DFT results

When Fe grain-boundary diffusion in fcc Cu along the Σ5 (310)[001] symmetric tilt boundary is calculated with DFT-PBEsol (remark: the same calculation in r2SCAN missed its lab check), the energy change on segregation from the lowest-energy site in bulk Cu (negative if energetically favourable) is -0.11 eV.